{"compound": "B2 ScZn", "method": "optB88-vdW//rev-vdW-DF2", "remark": "not checked against measurements", "enthalpy of formation at 298 K (harmonic approximation) [eV/atom]": -0.414}
{"compound": "InGaZnO₄ quenched into the amorphous state at 270 K ps⁻¹", "system": "In atom (bonded to 6 O; 2.92 Å from the defect) at an O vacancy holding two H (charge 0; as two H on metals; the missing O was bonded to 2 In and 1 Ga; nearest metals Ga at 1.8 Å, In at 2.3 Å, Zn at 2.8 Å, In at 2.9 Å and Zn at 3.5 Å)", "method": "HSE06 on r2SCAN geometries", "remark": "such values missed their lab check, which had only other elements; a learned potential made the glass; includes a lasting rearrangement of the glass", "¹¹⁵In quadrupolar coupling constant C_Q [MHz]": -159}
{"compound": "clean Si(111)-2×2 with adatoms", "system": "band of the umbrella of CH3 bonded to Si (one mode per cell) at the reacting site after the step SiH3CH3(g) → SiH2CH3* + H* (at an adatom and the nearest rest atom (bare Si and bare Si)), 1.5 nm² cell", "method": "PBEsol", "remark": "the product may have lower forms", "harm. freq. [1/cm]": 1205}
{"compound": "orthorhombic antipolar Hf₀.₅Zr₀.₅O₂ (space group No. 61, Pbca) containing lutetium on 3.12% and tantalum on 3.12% of its cation sites", "system": "zero stress, one Hf₁₅Zr₁₅LuTaO₆₄ special quasirandom structure (SQS)", "method": "r2SCAN", "remark": "not checked against measurements", "smallest pseudocubic lattice constant [Å]": 5.026, "intermediate pseudo-cubic cell parameter [Å]": 5.082, "max(a_pc, b_pc, c_pc) [Å]": 5.249}
{"compound": "CaAuAl", "space_group": "Pnma", "system": "r²SCAN geometry, b < a < c setting", "method": "r2SCAN", "Sharvin conductance per unit area through the (111) plane [×10¹⁵ S/m²]": 0.391}
{"compound": "a-Al₂O₃ with a surface OH coverage of 7.2 per nm²", "system": "reaction [C4H12NSi]* + Mo(C6H6)2 → [C4H12NSi]Mo(C6H6)* + C6H6 at a full inhibitor layer of bis(dimethylamino)dimethylsilane (bound by SiMe2(NMe2)2 + H* → SiC4H12N* + C2H7N; 1.8 per nm²), A = 1.11 nm², P = 10 Pa", "method": "transition-state theory on r2SCAN+rVV10", "remark": "not checked against measurements; from a constrained structure, not a true saddle; one patch of a glass that a learned potential made; the slab has a lower form; the true top may be higher; with estimated vibrations", "Arrhenius activation energy at 250 °C, relative to the adsorbed state [eV]": 2.36, "log10 A (s⁻¹), reaction from the adsorbed state, 250 °C": 13.5, "log10 of the forward rate constant from the adsorbed state (s⁻¹) at 250 °C": -9.2}
{"compound": "the reaction AlI3* + ScI3* → AlI4* + ScI2* on Al/Sc-terminated Al3Sc(111)", "method": "harmonic transition-state theory on rev-vdW-DF2", "remark": "this method missed its lab check on barriers; the barrier may be too low, as DFT didn't follow the whole path; only an estimate, as no saddle converged", "common logarithm of the rate constant of the forward reaction in s⁻¹ per site, at 200 °C and unit coverages": -5.3, "common logarithm of the rate constant of the forward reaction in s⁻¹ per site, at 300 °C and unit coverages": -2.1, "common logarithm of the rate constant of the forward reaction in s⁻¹ per site, at 400 °C and unit coverages": 0.2}
{"compound": "MoSi₂", "space_group": "I4/mmm", "system": "off-center P on the Mo site", "method": "r2SCAN", "remark": "not checked against measurements", "relative formation energy of P (most stable site = 0) under extreme Mo-rich conditions, at which a native defect forms at no energy cost [eV]": 9.19, "relative formation energy of P (most stable site = 0) under extreme Si-rich conditions, at which a native defect forms at no energy cost [eV]": 0.34, "E_f − E_f,min for P sites at mid-range chemical potentials [eV]": 4.77}